DFT results

pair of bare Cu(111) and, as its reference, amorphous SiO2 with 4.1 OH/nm², initial uptake of (cyclopentadienyl)tris(dimethylamido)hafnium after the inhibitor benzotriazole (100 Pa; a full layer wherever it stays), precursor gas at 10 Pa; transition-state theory on r²SCAN+rVV10 (no better than guessing on published processes) (remark: this method missed its lab check on sticking probabilities; first steps on ideal surfaces, not a film's selectivity; one patch of a glass that a learned potential made; the slab has a lower form; this approach missed its lab check on selectivity; uptake on Cu(111) is rough; uptake on SiO2 is rough); log10 of the relative uptake rate on Cu(111) versus SiO2 at 150 °C -47.2; log10 of the relative uptake rate on Cu(111) versus SiO2 at 250 °C -37.7; log10 of the relative uptake rate on Cu(111) versus SiO2 at 350 °C -32.0
electron-induced cleavage of a free WF3(NH2) molecule into neutral WF3, the NH2⁺ fragment ion and 2 outgoing electrons; PBE0-D3(BJ)//ωB97X-D3(BJ) (remark: not checked against measurements; a ground state's spin is unsure); 0 K thermochemical threshold energy 14.64 eV
splitting of the silicon–chlorine bond of Si(SiH3)3–Cl (a cluster mimicking silicon etched with a halogen) by solvent water with assistance from NH3, 3 additional explicit H₂O, etchant at 1 mol L⁻¹, associative reaction path; r²SCAN-D4/SMD//B3LYP-D4 (remark: this method missed its lab check; the change with temperature is unreliable; rough, as its top isn't a saddle); log₁₀(k_TST/s⁻¹) per bond (80 °C, [etchant] = 1 M) 6.8
a shorted capacitor of wurtzite GaN (0001) between N-ended NbN(111) electrodes, 8 cation planes thick, rock-salt NbN strained to fit the film, abrupt single-domain model; HSE06 band edges on the r²SCAN+rVV10 line-up (remark: this method missed its lab check; in GaN, electron barriers came out too high and hole barriers too low); electron Schottky barrier height with polarization pointing away from the interface 1.90 eV; electron Schottky barrier height with polarization pointing toward the interface 1.46 eV; Schottky barrier for holes Φ_Bp (P away from the contact) 1.37 eV; p-type Schottky barrier with polarisation pointing towards the interface 1.81 eV
clean Si(001)-2×1, reaction InCl3(g) → InCl2* + Cl* (dissociative adsorption; the two halves go to neighbouring atoms of two dimers in one row) at whichever two nearby dimer atoms give the lowest path (bare Si and bare Si), 2.36 nm² cell; r²SCAN+rVV10 (remark: this method missed its lab check on barriers; a barrierless path may exist; a higher saddle may lie on the way; a lower path may exist; a spin crossing wasn't calculated; a state with two lone dangling bonds may have a lower, spin-polarized form; other bonds change too; the path was followed in a higher electronic state; the saddle covers only a later part of the step; the saddle may be that of another motion); activation energy from the start of the reaction path 0.04 eV; ΔE‡ measured from the infinitely separated reactants -3.05 eV; backward reaction barrier 0.74 eV
the reaction Rh(acac)3* → Rh(CH3C(O)CHC(CH2)O)(acac)2* + H* on Rh(111), acac: acetylacetonate; r²SCAN+rVV10//rev-vdW-DF2 (remark: this method puts whole depositions too far uphill; the slab's lower magnetic state isn't used); ΔE_rxn (species adsorbed separately) -1.55 eV
cubic Nb3Al2N (P4132), relaxed using the r2SCAN functional; r²SCAN + SOC + Boltzmann transport with a constant mean free path (remark: the same calculation in r2SCAN missed its lab check); single-band carrier concentration at 295 K from the absolute value of the mean R_H 0.429 ×10²² cm⁻³; μ_H/λ at 295 K (mean free path λ in nm) 3.83 cm2/V·s
near-interface Ge dangling bond (back bonds: 2 Ge, 1 O) in GeO2 on Ge(001), 0.8 Å deep in the Ge from interface 1, E_F = E_v(Ge), H2-molecule reservoir; HISS (remark: one site in one model; not checked against measurements); formation energy in charge state +1, referenced to the H-passivated site 0.73 eV; formation energy in charge state 0, referenced to the H-passivated site 0.81 eV; formation energy in charge state -1, referenced to the H-passivated site 1.32 eV